Calculated properties

We ran transition-state theory on rev-vdW-DF2//r2SCAN+rVV10 (no better than guessing on published processes) on the initial uptake of Mo(C6H6)2 after the inhibitor aniline (100 Pa; a layer with a one-molecule gap in each cell wherever it stays) on bare W(110) vs. amorphous Si3N4, NH2 and NH densities 4.3 and 4.3 nm⁻² (10 Pa precursor partial pressure) (remark: this method missed its lab check on sticking probabilities; first steps on ideal surfaces, not a film's selectivity; one patch of a glass that a learned potential made; the limits are for a further step that takes 1 s or no time; the slab has a lower form; this approach missed its lab check on selectivity; uptake on Si3N4 may be too low; uptake on W(110) may be too high) and found that its lower bound on log10 of the ratio of uptake rates, W(110) to Si3N4, at 150 °C is 18.0, its lower bound on log10 of the ratio of uptake rates, W(110) to Si3N4, at 250 °C is 15.6, its lower bound on log10 of the ratio of uptake rates, W(110) to Si3N4, at 350 °C is 13.9, its log10(uptake rate on W(110) / uptake rate on Si3N4) at 150 °C, upper limit is 21.6, its log10(uptake rate on W(110) / uptake rate on Si3N4) at 250 °C, upper limit is 18.3 and its log10(uptake rate on W(110) / uptake rate on Si3N4) at 350 °C, upper limit is 16.0.